4H-SiC/Hf0.8Al0.2O1.16N0.5 interface; dielectric-dependent PBE0 (remark: a learned potential made the glass); calculated band gap of the dielectric 4.323 eV
Pm-3m NdHg(111) on a R-3c RhF3(01-12) substrate; r²SCAN+rVV10 with HSE06 band edges (remark: this method failed a lab check: a barrier's change between two metals on one substrate; 4f levels left out); Schottky barrier to the conduction band 2.01 eV; Schottky barrier to the valence band 1.19 eV
Fddd TiGe2(001)/Pm-3m CsAu(110) interface; r²SCAN+rVV10 (remark: this method failed a lab check: work of separation); work of separation W_sep 0.88 J/m2
4H-SiC/B0.7Y0.3O1.5 interface; r²SCAN with hybrid band edges (remark: a learned potential made the glass; this method failed a lab check: barrier for electrons); conduction band discontinuity (insulator minus the semiconductor) 1.937 eV
Ba/diamond(110); r²SCAN with HSE06 band edges (remark: this method failed its lab check); Schottky barrier to the conduction band 3.84 eV; Schottky barrier to the valence band 1.46 eV
LaC2/AlGaN2(000-1); r²SCAN; γ_int 0.45 J/m2
Fm-3m Rb2SnCl6(100) on R-3m ScAlCO(01-12); r²SCAN+rVV10; work of separation W_sep 0.18 J/m2; shortest distance across the interface 2.35 angstrom; interface dipole -0.62 eV
Fm-3m Co(111) on P-3m1 Ni2In3(0001); r²SCAN+rVV10; work of separation W_sep 2.59 J/m2; shortest distance across the interface 2.59 angstrom; contact potential difference V_CPD 0.75 eV
interface between crystalline Zr3HfC4 and Al2O3, interfacial oxygen 7 nm⁻²; r²SCAN (remark: a learned potential made the glass); Φm of the separated electrode 4.609 eV
I4/mmm CaO2(001)/Fm-3m GeTe(100) heterointerface; r²SCAN+rVV10 with HSE06 band edges; valence band offset ΔEv (positive if lower in the substrate) -2.06 eV; conduction band offset ΔEc (positive if lower in the substrate) 2.77 eV
R-3m Bi(0001)/Fddd Ag2SO4(001) interface; r²SCAN+rVV10; shortest distance across the interface 2.88 angstrom; interface dipole -0.96 eV
Fm-3m PbTe(100)/Fd-3m Ge(100) interface; r²SCAN+rVV10; ideal work of separation 0.86 J/m2; minimum film–substrate interatomic distance 2.67 angstrom; interface dipole -0.67 eV
Cmc21 Si2N2O(110)/R-3c AlF3(01-12) heterointerface; r²SCAN+rVV10 with HSE06 band edges; valence band offset ΔEv (positive if lower in the substrate) 7.98 eV; conduction band offset ΔEc (positive if lower in the substrate) 3.88 eV
Cmcm ZrSi2(010) on F-43m CdSe(110); r²SCAN+rVV10 (remark: this method failed a lab check: work of separation); work of separation W_sep 1.58 J/m2
Fm-3m Cu(110) on an I-4 InPS4(100) substrate; r²SCAN+rVV10 with HSE06 band edges (remark: this method failed a lab check: a barrier's change between two metals on one substrate); Schottky barrier to the conduction band 1.65 eV; Schottky barrier to the valence band 1.81 eV
P63/mmc Os(10-10)/Pm-3m Ti3AlN(100) interface; r²SCAN+rVV10; work of separation W_sep 4.94 J/m2; shortest distance across the interface 2.38 angstrom; contact potential difference V_CPD 1.09 eV
Pm-3m ZrRu(100)/Fd-3m LiGa(100) interface; r²SCAN+rVV10; work of separation W_sep 3.30 J/m2; shortest distance across the interface 2.48 angstrom; contact potential difference V_CPD 0.27 eV
interface between Ti(0001) and rock salt-structured KBr(110); r²SCAN+rVV10 (remark: this method failed a lab check: a work of adhesion's change between two substrates); work of separation W_sep 0.69 J/m2; work of adhesion (limited to the metal's work of cohesion) 0.69 J/m2; equilibrium wetting angle θeq 135 deg
P63/mmc NbSe2(0001)/Cmce Bi2TeO6(110) interface; r²SCAN+rVV10; shortest distance across the interface 2.84 angstrom; interface dipole -0.45 eV
P63/mmc Be(10-11)/P63/mmc Co(0001) interface; r²SCAN+rVV10; work of separation W_sep 4.44 J/m2; shortest distance across the interface 2.13 angstrom; contact potential difference V_CPD 0.10 eV
BaGeO3/BiScO3 on BiScO3(001); a dielectric-dependent hybrid + spin-orbit coupling; valence band offset ΔEv (positive if lower in the second layer) -0.757 eV; calculated band gap Eg of the first layer 1.899 eV; calculated band gap Eg of the second layer 3.488 eV
Mo(100)/1L α-In2Se3 (tetrahedral In down) junction; r²SCAN+rVV10 (remark: the sheet didn't stay whole); Wad (unrelaxed) 5.188 J/m2; height of the monolayer above the substrate surface 1.702 angstrom; work function Φ of the contact 3.927 eV; vacuum level change (sheet-covered minus bare surface) 1.442 eV
4H-SiC/Ba0.8Ti0.2O1.2 interface; r²SCAN with hybrid band edges (remark: a learned potential made the glass); valence band discontinuity (barrier for holes from the semiconductor into the insulator) 1.143 eV
interface between largely disordered Ba3Al and HfSiO4, interfacial oxygen 4.5 nm⁻²; r²SCAN with HSE06 band edges (remark: a learned potential made the glass; doubtful); Schottky barrier to the valence band 5.115 eV
interface between AlSi and ZrO2; r²SCAN (remark: a learned potential made the glass; this method failed a lab check: effective work function on HfO₂); EWF 3.673 eV
Pm-3m CsBr(110) on P-43m Cu3NbS4(110); r²SCAN+rVV10 with HSE06 band edges; valence band offset ΔEv (positive if lower in the substrate) -1.65 eV; conduction band offset ΔEc (positive if lower in the substrate) 1.33 eV
Fm-3m KI(100)/Pnna GeAsSe(001) heterointerface; r²SCAN+rVV10 with HSE06 band edges; valence band offset ΔEv (positive if lower in the substrate) -0.07 eV; conduction band offset ΔEc (positive if lower in the substrate) 2.37 eV
4H-SiC/PTaO5 interface; dielectric-dependent PBE0 (remark: a learned potential made the glass); calculated band gap of the dielectric 6.405 eV
Cu2WS4/InSe heterobilayer; r²SCAN+rVV10; binding energy between the layers 11.47 meV/Å^2; vdW gap width 3.303 angstrom; interface dipole 0.019 eV
P63/mmc Sm(0001)/R3m GeTe(11-20) interface; r²SCAN+rVV10; shortest distance across the interface 2.83 angstrom; interface dipole -0.96 eV
P3221 SiO2(10-10) on Imma MgB7(011); r²SCAN+rVV10 with HSE06 band edges; valence band offset ΔEv (positive if lower in the substrate) -3.40 eV; conduction band offset ΔEc (positive if lower in the substrate) 2.31 eV
graphite/1L HfS2 junction; r²SCAN+rVV10 with HSE06 band edges (remark: this method failed a lab check: a barrier's change between two contacts, against spectra); Schottky barrier to the conduction band 0.249 eV; Schottky barrier to the valence band 1.804 eV